Calculated properties

When BaAuIn₂Si (I4mm, #107) is calculated with PET-MAD-S 1.6 (machine-learned potential), the formation energy is -0.57 eV per atom.
When vanadium on the Ti site in TiCo₄Au (F-43m, #216) (site fraction 1/4) is calculated with DFT (r2SCAN) (remark: doubtful), the substitution energy is 0.84 eV.